DFT results

Compound  Symmetry  Case  Method  Formation energy [eV]
orthorhombic Ti3SnO8 (titanium tin oxide)  Immm, #71  neutral O vacancy defect, 4j site at (0.5, 0, 0.31), O-rich conditions  r2SCAN  3.94
Pd5Ga3  Pbam  neutral Ga vacancy, site 4h at 0.15 0.85 0.5, Ga-rich  r2SCAN  1.46
hexagonal Zr-Co-In compound Zr6CoIn2  P-62m, #189  neutral Zr vacancy defect, Wyckoff 3f, x = 0.39, y = 0, z = 0, zirconium-rich growth conditions  r2SCAN  2.39
hexagonal TiB2  -  neutral B vacancy defect, μ_B at the B-rich limit  r2SCAN  3.40
rhombohedral Fe2LiKCs4F12  R-3m, #166  neutral K vacancy defect, μ_K at the K-rich limit  r²SCAN+U  6.13
LaLuO3  Pnma  neutral Lu vacancy, Lu-rich  r2SCAN  13.64
Gd2SiO5  C2/c  neutral O vacancy, site 8f at 0.2 0.14 0.67, O-rich  r2SCAN  6.14
α-Sn4Ir  -  neutral Ir vacancy defect, μ_Ir at the Ir-rich limit  r2SCAN  2.59
ThCr2Si2-type Ru2BaAs2  I4/mmm, #139  neutral Ru vacancy defect, μ_Ru at the Ru-rich limit  r2SCAN  1.16
triclinic BaVO3 (barium vanadium oxide)  P1, #1  neutral O vacancy defect, under O-rich growth conditions, 1a site at x = 0.2, y = 0.19, z = 0.19  r²SCAN+U  3.37
orthorhombic Pr-Ni-In compound PrNiIn4  Cmcm, #63  neutral In vacancy defect, under In-rich growth conditions, 4a site at x = 0, y = 0, z = 0  r2SCAN  0.90
YSc3O6  Ia-3  neutral O vacancy, O-rich  r2SCAN  6.94
rhombohedral Y6WO12 (yttrium tungsten oxide)  R-3, #148  neutral O vacancy defect, Wyckoff position 18f (0.04, 0.18, 0.89), in the O-rich limit  r2SCAN  6.12
monoclinic Ga3AlN4 (gallium aluminum nitride)  Cm, #8  neutral N vacancy defect, under N-rich growth conditions, 2a site at x = 0.44, y = 0, z = 0.77  r2SCAN  4.20
thoreaulite (Ta2SnO6)  -  neutral O vacancy defect, Wyckoff position 8f (0.07, 0.08, 0.59), in the O-rich limit  r2SCAN  5.54
cubic Gd3AlC (gadolinium aluminum carbide)  Pm-3m, #221  neutral C vacancy defect, μ_C at the C-rich limit  r2SCAN  0.80